Simulation summary

At the HSE06 on r2SCAN+rVV10 geometries level, a free-standing (100) film of 8 cation layers cut from tetragonal (P42/nmc) Hf0.5Zr0.5O2 (indexed on a 3.6 × 3.6 × 5.2 Å cell, Hf and Zr in alternate planes, at +1.5% biaxial strain, bare) (remark: not checked against measurements; the film left that phase as it relaxed, and what it became depends on the search; the k-mesh can miss a band edge) shows a VBM depth below the mean vacuum level of the two faces of 6.77 eV, a χ (mean of both faces) of 1.55 eV and a theoretical energy gap (counting any surface states) of 5.22 eV.

According to one-shot HSE06 on r2SCAN+rVV10 orbitals and geometries, a free-standing (010) film of 4 cation layers cut from monoclinic (P21/c) ZrO2 (bare) (remark: not checked against measurements; the film left that phase as it relaxed, and what it became depends on the search; the k-mesh can miss a band edge) has a VBM depth below the mean vacuum level of the two faces of 9.08 eV, a χ (mean of both faces) of 3.58 eV and a theoretical energy gap (counting any surface states) of 5.50 eV.